{"formula": "CoAl6", "sg": "#166", "xc": "PBEsol", "net magnetic moment μ [Bohr magnetons per atom]": 0.1}
{"formula": "Ni3PtAg5", "sg": "Imm2", "case": "spins alternating (100) planes", "xc": "vdW-DF-C09", "remark": "doubtful: it includes the strain energy of another functional's geometry", "ΔE relative to the ferromagnetic (FM) start [meV per Ni atom]": 3.26}